BaEr2MnO5 (Immm) by HSE06 hybrid DFT => DOS within ~0.2 eV of E_F 0.121 states/eV per atom, spin polarization near E_F 35.64 %, largest local spin magnetic moment μ_spin 3.742 μ_B
Cu₃AgPd₅ (I-4m2) by r2SCAN meta-GGA (remark: doubtful) => DOS within ~0.2 eV of E_F 1.199 states/eV per atom
Ti₅TeS₃ (Cm) by SCAN+rVV10 => DOS within ~0.2 eV of E_F 0.722 states/eV per atom
BaAgAlGa₂ (Imm2) by r2SCAN meta-GGA => DOS within ~0.2 eV of E_F 0.384 states/eV per atom
Cu₆In₂BiSb (P-6m2) by optPBE-vdW => DOS within ~0.2 eV of E_F 0.442 states/eV per atom
RePtS₃Se (P3m1), on the lattice of TaPtS3Se by r2SCAN meta-GGA => DOS within ~0.2 eV of E_F 0.422 states/eV per atom, spin polarization near E_F 83.13 %, largest local spin magnetic moment μ_spin 0.719 μ_B
Zr3NbAl2C2 (P3m1), on the lattice of Zr3NbIn2C2 by WC => DOS within ~0.2 eV of E_F 0.393 states/eV per atom
Ba₂IrAu (R3m) by DFT (PBEsol) (remark: doubtful: the average over energy may be far from the value at the Fermi level itself, and can even change the other way) => DOS within ~0.2 eV of E_F 0.667 states/eV per atom
CoNiCu₄Al₄ (Cm), +0.5% uniaxial strain along [001] by r2SCAN meta-GGA => DOS within ~0.2 eV of E_F 0.510 states/eV per atom, total energy per atom referenced to zero strain 0.120 meV per atom, longitudinal stress in uniaxial tension (+) or compression (−) 0.711 GPa
MnCuCoAl (F-43m) by r2SCAN+rVV10 => DOS within ~0.2 eV of E_F 0.458 states/eV per atom, average Fermi velocity 5.531 10⁵ m/s, spin polarization near E_F -29.57 %, largest local spin magnetic moment μ_spin 3.637 μ_B
Rh6IrPt (P4/mmm) by r2SCAN meta-GGA => DOS within ~0.2 eV of E_F 1.230 states/eV per atom
IrSn (P21/c) by HSE12s => DOS within ~0.2 eV of E_F 0.100 states/eV per atom